Simulation summary

When a freestanding 1.17 nm (001) film of MoSi2 [I4/mmm, #139] (9 atomic layers, Si termination top and bottom, bulk-truncated d_12(Si–Mo) = 1.29 Å, ordered N adatoms (9.7 nm⁻²) on the top face only) is calculated with PBEsol on rescaled r2SCAN geometries (remark: not checked against measurements), the nitrogen adsorption energy ΔE_ads per adatom (referenced to ½ N2, negative if favorable, without zero-point correction) is -0.66 eV.
When a freestanding 2.95 nm (001) film of NbAs [I41md, #109] (20 atomic layers thick, inequivalent surfaces, Nb-terminated top covered by an ordered nitrogen overlayer at 8.3 atoms nm⁻²) is calculated with r²SCAN (remark: not checked against measurements; for the clean film: magnetic here, unlike the bulk, perhaps spuriously), the nitrogen adsorption energy ΔE_ads per adatom (referenced to ½ N2, negative if favorable, without zero-point correction) is -0.65 eV.